Calculated properties

SOGGA gives a substitutional Rh impurity at the Co site (RhCo) (site 3 of 3) in tetragonal Co<sub>3</sub>PtAl<sub>4</sub> in P4/mmm (1 in 12) an electronic DOS in a window of about ±0.4 eV centered on the Fermi energy of 0.470 states/eV per atom. MACE-MPA-0 (machine-learned potential) gives tetragonal Ta<sub>5</sub>RhPt<sub>4</sub> in P4/mmm a bulk modulus B<sub>0</sub> of 260 GPa. DFT-r2SCAN predicts that a neutral C vacancy (VC) in rhombohedral Hf<sub>3</sub>Ti<sub>2</sub>C<sub>2</sub>N<sub>3</sub> in R-3m (40-atom cell, from the pure elements) has an E<sub>f</sub> of 1.68 eV. DFT-PBEsol predicts that the orthorhombic Ba<sub>2</sub>AuCu(010) surface in Amm2 (9.1 Å film) has a nearest-neighbor distance averaged over all atoms of 2.912 Å, a film thickness (nucleus to nucleus) of 6.915 Å and a shortest interatomic distance d<sub>min</sub> of 2.621 Å. DFT-r2SCAN predicts that a (110) film of ScPtGaAl (about 12 Å thick (on the ordered crystal's own axes), with Zr for the outermost Sc) has an electronic DOS in a window of about ±0.2 eV centered on the Fermi energy of 0.529 states/eV per atom. r2SCAN+SOC predicts that a substitutional Zn impurity at the Al site (ZnAl) in monoclinic Cu<sub>2</sub>Al<sub>2</sub>S<sub>3</sub>Se in C2 (1 in 8) has an energy of substitution of 1.34 eV. DFT-HSE06 predicts that the monoclinic CdHgZnSe<sub>3</sub>(010) surface in Cm (4.2 Å film) has an ionization potential (IP) of 6.15 eV. DFT-r2SCAN predicts that Sb substituting for Bi (11-fold site) in a sheet of CuBi (1 in 16) has an a-axis length of 4.240 Å, a cell parameter along the b axis of 5.112 Å, a thickness d from the bottommost to the topmost atom of 4.988 Å, a mean distance between the dopant and its 11 nearest neighbours of 3.102 Å and a change in the in-plane area per atom of -0.328 %. BEEF-vdW predicts that orthorhombic Pt<sub>6</sub>Cu<sub>5</sub>As in Immm has an electronic DOS in a window of about ±0.4 eV centered on the Fermi energy of 0.448 states/eV per atom. BEEF-vdW predicts that the monoclinic KTcO<sub>3</sub>(001) surface in P2<sub>1</sub>/m (13.0 Å film) has a CBM depth below vacuum of 2.94 eV. TASK gives a substitutional Re impurity at the Nb site (ReNb) (7-fold site) in tetragonal Nb<sub>5</sub>Se<sub>4</sub> in I4/m (1 in 15) an electronic DOS in a window of about ±0.4 eV centered on the Fermi energy of 0.511 states/eV per atom. DFT-PBEsol predicts that tetragonal InAlBi<sub>2</sub> in I-42d (remark: without LO-TO splitting) has a top zone-centre optical mode of 281 1/cm. r2SCAN+D3(BJ)-ATM gives neutral Li at an interstitial site (Li<sub>i</sub>) in trigonal FrCu<sub>3</sub>S<sub>2</sub> in P-3m1 (36-atom cell) a theoretical widest band gap in the vicinity of the Fermi level of 1.678 eV and a theoretical gap between the highest occupied and lowest unoccupied levels of 0.000 eV. SOGGA gives the orthorhombic MnFe<sub>2</sub>Co<sub>3</sub>(010) surface in Cmmm (4.0 Å film) an electronic DOS in a window of about ±0.2 eV centered on the Fermi energy of 0.999 states/eV per atom, a spin polarisation of the electronic states near the Fermi level of -37.23 % and a max. atomic spin moment m<sub>s</sub> of 3.139 μB. DFT-HSE06 predicts that the (11-20) surface of KMnVF6 in P312 (10.9 Å film) has a max. atomic spin moment m<sub>s</sub> of 4.433 μB. MACE-MPA-0 (machine-learned potential) gives rhombohedral Mn<sub>2</sub>FeCo in R3m a mean atomic volume of 10.9 Å^3/atom.